Simulation summary

AuReO4 (I41/a) by r²SCAN (remark: doubtful: it relaxed to a cell whose proportions differ from the given one's by over 8%) → elastic constant C44 -12.33 GPa
MnFeC₂O₆ (R-3, #148) by MACE-MPA-0 (machine-learned potential) → elastic constant C44 28.02 GPa
Sc₂SeTe₂ (R3m, #160) by PET-OMAD-S+D3(BJ) (machine-learned potential) → elastic constant C44 21.79 GPa, Poisson's ratio (Hill average) 0.240
ThFe₂H₂ (P6/mmm, #191) by PET-OMat-S (machine-learned potential) → elastic constant C44 59.66 GPa, Poisson's ratio (Hill average) 0.288, longitudinal speed of sound in a polycrystal 4.286 km/s, transverse speed of sound in a polycrystal 2.340 km/s, elastic Debye temperature 343.1 K
InGaAlP₃ (P3m1, #156) by GFN1-xTB (tight binding) → elastic constant C44 29.09 GPa, Poisson's ratio (Hill average) 0.298, Vickers hardness (empirical estimate) 4.971 GPa, longitudinal speed of sound in a polycrystal 5.619 km/s, transverse speed of sound in a polycrystal 3.012 km/s, elastic Debye temperature 351.0 K
γ-CuI (F-43m) by PBE+U → elastic constant C44 17.81 GPa, Poisson's ratio (Hill average) 0.327, longitudinal speed of sound in a polycrystal 2.994 km/s, transverse speed of sound in a polycrystal 1.517 km/s, elastic Debye temperature 165.1 K; vs measured: C44 = 18.2 GPa (sphalerite), longitudinal speed of sound = 2.797 km/s (zincblende, single crystal, 300 K, Hill average of single-crystal constants, ultrasonic pulse), Debye temperature = 181 K (zincblende)
ordered GaP₀.₅As₀.₅ (R3m, #160), lattice parameters set to In₂PAs values by PBE (remark: doubtful) → elastic constant C44 27.78 GPa, Poisson's ratio (Hill average) -0.034, longitudinal speed of sound in a polycrystal 3.914 km/s, transverse speed of sound in a polycrystal 2.813 km/s, elastic Debye temperature 298.2 K
FeNi₅ (P-3m1, #164) by EAM (force field) → elastic constant C44 94.12 GPa